Computed values

Crystal & Symmetry & Case & Method & Remark & Result \\
\hline
α-Al2O3 & R-3c & F on O's site next to F on O's site, charge +1, spin 1/2, about C2 symmetry, nucleus: O with 4 Al at 1.86 to 2.03 Å, 1.86 Å from the atom with the most spin, mean of 2 alike & PBEsol on HSE06 geometries & this charge is never the stable one & isotropic ¹⁷O hyperfine coupling a -70.2 MHz; axial ¹⁷O hyperfine coupling b (A∥ = a + 2b) -3.90 MHz; quadrupole coupling eQVzz/h of ¹⁷O 2.59 MHz; net spin on the atom (in its Voronoi cell) 0.037 electrons \\
monoclinic hafnium(IV) oxide & P21/c & Ba_Hf-Nb_Hf, charge 0, spin 1/2, about C1 symmetry, nucleus: O with 1 O at 2.04 Å and 4 Hf at 2.13 to 2.77 Å, with the most spin & HSE & this charge is never the stable one & isotropic ¹⁷O hyperfine coupling a -82.9 MHz; axial ¹⁷O hyperfine coupling b (A∥ = a + 2b) -87.7 MHz; quadrupole coupling eQVzz/h of ¹⁷O -7.50 MHz; field-gradient asymmetry η 0.11; net spin on the atom (in its Voronoi cell) 0.532 electrons; net s spin on the atom (in its PAW sphere) 0.014 electrons \\
m-zirconium(IV) oxide & - & C_O-Cl_O, charge 0, spin 1/2, on the O site with 4 Zr at a mean 2.21 Å and the O site with 3 Zr at a mean 2.09 Å, about C1 symmetry, nucleus: O with 4 Zr at 2.14 to 2.36 Å, 2.76 Å from the atom with the most spin & PBEsol on HSE06 geometries & this charge is never the stable one & isotropic ¹⁷O hyperfine coupling a -4.36 MHz; axial ¹⁷O hyperfine coupling b (A∥ = a + 2b) -3.10 MHz; quadrupole coupling eQVzz/h of ¹⁷O -0.92 MHz; net spin on the atom (in its Voronoi cell) 0.019 electrons \\